First-principles data

rev-vdW-DF2 predicts that Ti(NH$_3$)I* → TiI* + NH$_3$* on N/Ti-terminated TiN(100) has a breaking Ti-N bond distance at the TS of 2.73 angstrom, a transition-state imaginary-mode wavenumber with immobile slab atoms, sign dropped of 82 1/cm, a net charge on the adsorbate at the saddle point (Bader partitioning) of 0.22 e and a zero-point energy correction to the forward activation energy of -0.02 eV. rev-vdW-DF2 gives the reaction Ti(N(CH3)2)3(Cp)* + H* → Ti(N(CH3)2)2(Cp)* + HN(CH3)2* on Si-terminated C49-TiSi2(021) (axes a < c < b) (remark: the saddle is only one stage's, and another may be higher; DFT didn't follow the whole path) a breaking Ti-N bond distance at the TS of 2.07 angstrom, a r(N···H) of the newly forming bond in the transition structure of 1.48 angstrom, a transition-state imaginary-mode wavenumber with immobile slab atoms, sign dropped of 1045 1/cm, a net charge on the adsorbate at the saddle point (Bader partitioning) of -0.09 e and a zero-point energy correction to the forward activation energy of -0.05 eV. rev-vdW-DF2 gives the reaction Ti(CH3NCH2)(N(CH3)2)* → Ti(N(CH3)2)* + CH3NCH2* on Si-terminated TiSi(210) (axes b < c < a) (remark: the saddle has no imaginary mode on a rigid slab) a breaking Ti-N bond distance at the TS of 3.58 angstrom, a net charge on the adsorbate at the saddle point (Bader partitioning) of -0.60 e and a zero-point energy correction to the forward activation energy of 0.00 eV. rev-vdW-DF2 gives the reaction Ti(N(CH3)2)* + H* → Ti* + HN(CH3)2* on Al-terminated γ-TiAl(110) (remark: the saddle is only one stage's, and another may be higher; DFT didn't follow the whole path) a breaking Ti-N bond distance at the TS of 2.93 angstrom, a r(N···H) of the newly forming bond in the transition structure of 1.03 angstrom, a transition-state imaginary-mode wavenumber with immobile slab atoms, sign dropped of 74 1/cm, a net charge on the adsorbate at the saddle point (Bader partitioning) of 0.42 e and a zero-point energy correction to the forward activation energy of 0.15 eV. rev-vdW-DF2 gives the reaction Ti(CH3NCH2)(N(CH3)2)3* → Ti(N(CH3)2)3* + CH3NCH2* on Al-terminated Al3Ti(110) (remark: the barrier may be too low, as DFT didn't follow the whole path) a breaking Ti-N bond distance at the TS of 3.05 angstrom, a transition-state imaginary-mode wavenumber with immobile slab atoms, sign dropped of 35 1/cm, a net charge on the adsorbate at the saddle point (Bader partitioning) of -1.81 e and a zero-point energy correction to the forward activation energy of -0.02 eV.